Q: What does HSE06 give for the (010) surface plane of orthorhombic CaZrO3 (Cmcm) (5.2 Å thick)?
A: The specific surface energy is 1.70 J/m^2.

Task: estimate the PBEsol result for a Fe_Ni center (next to 2 In, 8 Ni and 2 Sn) in tetragonal Ni6InSn (P4/mmm) (1 out of 24).
Answer: unit cell dimension a 3.678 Å, c-axis length 7.399 Å, mean distance between the dopant and its 12 nearest neighbours 2.606 Å and relative change in volume per atom 0.451 %

Task: estimate the PET-OMat-S (machine-learned potential) result for orthorhombic Sc6PtCu5 (Cmmm).
Answer: compression modulus 92 GPa

Q: What does HSE06 give for the (11-20) surface of TlCoBiCl6 (P312) (10.0 Å film)?
A: The ionization potential (IP) is 7.45 eV.

Task: estimate the LDA result for the (001) surface plane of orthorhombic Rh4Ni (Immm) (19.7 Å thick) (remark: doubtful: it includes the strain energy of another functional's geometry).
Answer: specific surface energy 3.02 J/m^2

Task: estimate the HISS result for the (101) surface plane of tetragonal Ti3FeRh2 (P4/mmm) (8.4 Å thick).
Answer: electron work function 3.45 eV

Task: estimate the r2SCAN result for an O_N center (site 2 of 2) in trigonal In6N2P3As (P3m1) (1 out of 8).
Answer: unit cell dimension a 4.015 Å, c-axis length 19.60 Å and relative change in volume per atom 1.297 %

Task: estimate the PBEsol result for the (110) surface plane of tetragonal MgTi4Rh5 (P4/mmm) (6.6 Å thick) (remark: doubtful).
Answer: density of states within about 0.2 eV of the Fermi energy 0.563 states/eV per atom

Q: What does LDA give for a P_S center (site 4 of 8) in trigonal ZrSn3S8 (P3m1) (1 out of 24)?
A: The total spin magnetic moment of the cell is 1 μ_B and the largest on-site spin moment is 0.210 μ_B.

Task: estimate the r2SCAN result for a neutral B vacancy (6-fold site) in Ir2B3 (P63/mmc) (70-atom cell).
Answer: density of states within about 0.4 eV of the Fermi energy 0.219 states/eV per atom

Q: What does LDA give for a (001)-oriented slab of NiHfAs2 (ca. 13 Å thick, in the ordered crystal's own setting)?
A: The density of states within about 0.2 eV of the Fermi energy is 0.589 states/eV per atom.

Task: estimate the HSE06+D3(BJ) result for a two-dimensional (2D) nanosheet of rhombohedral Lu2PbCl2 (R-3m) (2-layer).
Answer: ionization potential (IP) 3.37 eV

Q: What does HSE06 give for tetragonal YRu2GeSi (I4mm)?
A: The calculated band-gap energy is 0.00 eV.

Task: estimate the LDA result for trigonal ZrTa4Nb3N8 (P3m1).
Answer: formation energy -1.61 eV atom⁻¹

Q: What does PBEsol+DMFT give for the (110) surface plane of tetragonal PdAsO4 (I41md) (6.9 Å thick)?
A: The largest persistent d-electron local moment in the paramagnet is 0.637 μ_B, the max. d-shell μ_inst is 1.211 μ_B and the quasiparticle mass renormalisation is 3.081.

Task: estimate the r2SCAN result for a neutral Au vacancy in BaAu2O2 (I41/amd) (30-atom cell, from the pure elements).
Answer: formation energy E_f 0.88 eV

Q: What does r²SCAN+SOC give for IrPt11Ag4 (Ama2) (far pair)?
A: The density of states within about 0.4 eV of the Fermi energy is 0.850 states/eV per atom.

Q: What does r2SCAN give for an As_N center (site 1 of 4) in tetragonal In5Ga2N7 (I-4m2) (14.3% As doping)?
A: The unit cell dimension a is 3.511 Å, the c-axis length is 35.68 Å, the mean distance between the dopant and its 4 nearest neighbours is 2.583 Å and the relative change in volume per atom is 9.902 %.

Q: What does r2SCAN give for In8Ga4Sb5P7 (C2)?
A: The volume per atom is 27.4 Å^3/atom.

Q: What does HISS give for a neutral V_Ca center (site 1 of 2) in triclinic Ba5Sr4Ca4 (P-1) (26-site supercell)?
A: The density of states within about 0.4 eV of the Fermi energy is 1.130 states/eV per atom.

Task: estimate the r2SCAN result for the (010) surface plane of monoclinic Pd2NiTe6 (C2/m) (4.0 Å thick).
Answer: calculated band-gap energy 0.00 eV

Task: estimate the PET-MAD-S 1.6 (machine-learned potential) result for a Bi_Sn center (site 3 of 3) in orthorhombic Ca2AgZn3Sn4 (C222) (1 out of 12).
Answer: substitutional energy 0.15 eV

Task: estimate the HSE06 result for a neutral Al_As center in trigonal ordered In0.5Al0.5As0.5Sb0.5 (P3m1) (36-atom supercell, elemental reference states) (remark: doubtful: it includes the strain energy of another functional's geometry).
Answer: formation energy E_f 3.10 eV

Task: estimate the r2SCAN result for Ba2In7Al (P-4m2).
Answer: density of states within about 0.4 eV of the Fermi energy 0.267 states/eV per atom

Q: What does PBEsol give for a neutral Zn_W center in cubic HfWZn4 (F-43m) (24-atom supercell, elemental reference states)?
A: The formation energy E_f is -0.36 eV.

Task: estimate the r2SCAN result for hexagonal Ca3IrIn3Ge2 (P-62m).
Answer: unit cell dimension a 7.353 Å, c-axis length 4.376 Å, D_calc 6.500 g/cm^3, mean NN distance 2.899 Å and minimum atomic pair distance r_min 2.825 Å

Q: What does r2SCAN give for the (11-20) surface plane of rhombohedral BaPdGe2 (R-3m) (4.3 Å thick)?
A: The mean NN distance is 2.738 Å, the film thickness (nucleus to nucleus) is 2.339 Å and the minimum atomic pair distance r_min is 2.514 Å.

Q: What does r²SCAN+SOC give for tetragonal Fe2NiAs (I4/mmm)?
A: The density of states within about 0.2 eV of the Fermi energy is 0.363 states/eV per atom, the largest on-site spin moment is 2.847 μ_B and the magnitude of the largest atomic orbital magnetic moment is 0.043 μ_B.

Task: estimate the HSE06 result for a Cd_In center (next to 2 Sb and 2 Te) in tetragonal AgIn3Sb2Te2 (P-4m2) (1 out of 12).
Answer: substitutional energy 0.59 eV

Q: What does r²SCAN+D3(BJ) give for monoclinic HfZr2Se3Te3 (Cm)?
A: The density of states within about 0.2 eV of the Fermi energy is 0.139 states/eV per atom.

Q: What does r2SCAN give for tetragonal Ta2Mo (I4/mmm)?
A: The density of states within about 0.2 eV of the Fermi energy is 0.929 states/eV per atom and the mean Fermi velocity ⟨v_F⟩ is 4.929 10⁵ m/s.

Task: estimate the r2SCAN result for the (11-20) surface of Ga4BAs3Sb2 (R3m) (6.0 Å film).
Answer: ionization potential (IP) 5.07 eV